Within GGA-PBEsol, PtNiCu6 in P4/mmm is found to have a formation energy from the elements of -0.05 eV atom⁻¹. Within r2SCAN meta-GGA, stannite-type Cu2ZnGeTe4 is found to have a formation energy from the elements of -0.23 eV atom⁻¹. tetragonal BaSrCa2Cu in No. 123 was studied in PET-OMat-S (machine-learned potential), where its formation energy from the elements equals 0.00 eV atom⁻¹. tetragonal HfTiAgCu in No. 99 was studied in DFT-LDA, where its formation energy from the elements equals -0.12 eV atom⁻¹. Within DFT-LDA, rhombohedral In2Al2PSb3 in No. 160 is found to have a formation energy from the elements of -0.14 eV atom⁻¹. orthorhombic Na2CdCl4 in No. 65 was studied in BEEF-vdW, where its formation energy from the elements equals -1.66 eV atom⁻¹. trigonal YCuTe2 in No. 156 was studied in r2SCAN meta-GGA, where its formation energy from the elements equals -1.07 eV atom⁻¹. RhPtCu2Te8 in C2/m was studied in r2SCAN meta-GGA, where its formation energy from the elements equals -0.24 eV atom⁻¹. tetragonal In2CS in No. 115 was studied in r2SCAN meta-GGA, where its formation energy from the elements equals 0.03 eV atom⁻¹. Within vdW-DF3-opt1, Au2TeS in Cmc21 (remark: doubtful: it includes the strain energy of another functional's geometry) is found to have a formation energy from the elements of 0.07 eV atom⁻¹. NbAgNi4 in F-43m was studied in RPA@PBEsol (remark: doubtful: it includes the strain energy of another functional's geometry), where its formation energy from the elements equals -0.11 eV atom⁻¹. Within GGA-PBEsol, tetragonal PrMnSi in No. 129 is found to have a formation energy from the elements of -0.50 eV atom⁻¹.